DFT results

| Compound | Symmetry | Case | Method | Result |
|---|---|---|---|---|
| Ti2MnSe3S3 | Cm | - | r²SCAN | density of states within about 0.4 eV of the Fermi level 0.257 states/eV per atom; spin polarisation near the Fermi level 28.95 %; largest spin moment on one atom 3.179 μB |
| perovskite CaHfS₃ (100) | - | 7.0 Å slab | HSE | calculated band gap 2.92 eV |